First-principles data

r²SCAN predicts that interstitial C near the interface of nitrided SiO2 on the polar faces of 4H-SiC (1.8 Å into the amorphous SiO2 from interface 1, the Si face, (0001), of 4H-SiC against nitrided SiO2, bonded to 1 C + 1 H at charge +2, bonded to 1 C + 2 Si at charge -2) (remark: one site in one model; its rebonding leaves an atom further out short of a bond; the defect moves or rebonds away from this site; not converged with the cell's size; the same calculation in HSE06 missed its lab check) has a thermodynamic transition level ε(+2/0) relative to the 4H-SiC valence band maximum of 0.15 eV.